Calculated properties

At the GAM level, the (110) surface of Y5Bi4Te (space group I4/m) (13.9 Å film) (remark: doubtful: it includes the strain energy of another functional's geometry) shows a surface energy of 0.55 J/m2. At the GGA-PBEsol level, a (010)-oriented Ga5AlP4As2 surface (space group Cm) (17.5 Å thick) shows a surface energy of 0.76 J/m2. According to GGA-PBEsol, the (110) surface of V2MoMn (space group Fm-3m) (6.2 Å film) has a surface energy of 3.28 J/m2. According to PET-OMat-S (machine-learned potential), a (100)-oriented Nb8Mn surface (space group I4/mmm) (9.7 Å thick) has a surface energy of 2.21 J/m2. At the r2SCAN+D3(BJ) level, a (100)-oriented CaAlSiN3 surface (space group P21) (14.7 Å thick) shows a surface energy of 1.88 J/m2. According to r²SCAN, a (010)-oriented Au6Ag2In surface (space group C2/m) (6.3 Å thick) has a surface energy of 0.95 J/m2. At the HSE level, a (110)-oriented MgPtPdAl surface (space group F-43m) (13.1 Å thick) (remark: doubtful: it includes the strain energy of another functional's geometry) shows a surface energy of 1.20 J/m2. According to r2SCAN+SOC, a (101)-oriented V8Mo surface (space group I4/mmm) (5.6 Å thick) (remark: doubtful: it includes the strain energy of another functional's geometry) has a surface energy of 2.89 J/m2. According to GGA-PBEsol, the (10-10) surface of Pd2NiSb6 (space group P-31m) (17.2 Å film) has a surface energy of 0.81 J/m2. At the PET-OMat-S (machine-learned potential) level, a (11-20)-oriented V2AlN surface (space group P63/mmc) (4.3 Å thick) shows a surface energy of 2.22 J/m2. According to r2SCAN+SOC, a (100)-oriented HfCuSi2 surface (space group P4/nmm) (5.5 Å thick) has a surface energy of 2.12 J/m2. At the SevenNet-l3i5 (machine-learned potential) level, a (001)-oriented Fe5Co6Ga surface (space group Immm) (6.0 Å thick) shows a surface energy of 2.82 J/m2. At the r²SCAN level, a (110)-oriented Ta3As surface (space group I-4) (14.5 Å thick) shows a surface energy of 1.88 J/m2. At the optPBE-vdW level, the (10-10) surface of LaAg3Zn2 (space group P63/mmc) (11.8 Å film) (remark: doubtful: it includes the strain energy of another functional's geometry) shows a surface energy of 1.01 J/m2. According to HSE, a (100)-oriented Y3Co surface (space group Pnma) (10.3 Å thick) (remark: doubtful: it includes the strain energy of another functional's geometry) has a surface energy of 1.10 J/m2. At the r²SCAN level, a (100)-oriented ZrTa2WC4 surface (space group I-4m2) (4.5 Å thick) shows a surface energy of 1.52 J/m2. According to HISS, a (110)-oriented Mg3HfNi4 surface (space group P4/mmm) (10.9 Å thick) (remark: doubtful: it includes the strain energy of another functional's geometry) has a surface energy of 1.40 J/m2. According to MEAM (force field), a (110)-oriented Fe3Co2 surface (space group P4/mmm) (4.0 Å thick) has a surface energy of 2.27 J/m2. At the HSE level, a (100)-oriented YTaAl surface (space group P4/nmm) (4.1 Å thick) (remark: doubtful: it includes the strain energy of another functional's geometry) shows a surface energy of 1.63 J/m2. At the GGA-PBEsol level, a (001)-oriented Y4Ge2N surface (space group I4/mmm) (7.5 Å thick) shows a surface energy of 0.91 J/m2. At the BEEF-vdW level, the (110) surface of Ni2AgCuIn8 (space group P422) (9.3 Å film) (remark: doubtful: it includes the strain energy of another functional's geometry) shows a surface energy of 0.51 J/m2. At the PBEsol+SOC level, a (111)-oriented UGe3 surface (space group Pm-3m) (4.8 Å thick) shows a surface energy of 1.46 J/m2. At the GGA-PBEsol level, the (10-10) surface of Sr2Mg6Sn3 (space group P-62m) (14.9 Å film) shows a surface energy of 0.63 J/m2. At the vdW-DF level, the (001) surface of V (space group Fd-3m) (4.6 Å film) (remark: doubtful: it includes the strain energy of another functional's geometry) shows a surface energy of 2.71 J/m2. In experiments on V (bcc, Im-3m), the mean surface energy is 2.5 J/m². According to mBEEF, a (001)-oriented MgScNi surface (space group Cmcm) (9.4 Å thick) (remark: doubtful: it includes the strain energy of another functional's geometry) has a surface energy of 1.33 J/m2. At the GGA-PBEsol level, a (010)-oriented Na5Cl4Br surface (space group C2/m) (4.0 Å thick) shows a surface energy of 0.29 J/m2. According to HSE, a (111)-oriented fluorite NpO2 surface (12.3 Å thick) (remark: doubtful: it includes the strain energy of another functional's geometry) has a surface energy of 0.78 J/m2. At the GGA-PBEsol level, the (11-20) surface of PtCu2Al2 (space group P3m1) (4.1 Å film) shows a surface energy of 1.50 J/m2. At the GGA-PBEsol level, the (110) surface of Hf5In (space group P4/mmm) (8.8 Å film) shows a surface energy of 1.72 J/m2. According to SevenNet-0 (machine-learned potential), a (110)-oriented ScAuAg surface (space group P4/mmm) (7.4 Å thick) has a surface energy of 0.94 J/m2. According to PET-MAD-S 1.6 (machine-learned potential), the (100) surface of Ta2WTiC4 (space group I-4m2) (8.8 Å film) has a surface energy of 1.31 J/m2. According to r²SCAN, a (001)-oriented Nb2Ni7 surface (space group C2/m) (5.9 Å thick) has a surface energy of 2.65 J/m2.